Simulation summary

reaction Ru(EtCp)2* → Ru(EtCp)* + (EtCp)* on Ru(10-15) precovered with 11.8 H per nm², 1.69 nm² surface supercell; RPBE//rev-vdW-DF2 (remark: an adsorbate's ring lies on the surface, and has nearly left its metal; an adsorbed state may be short-lived; the reactant is unbound in this method, so this means little); barrier height from the adsorbed reactant to the transition state: 0.53 eV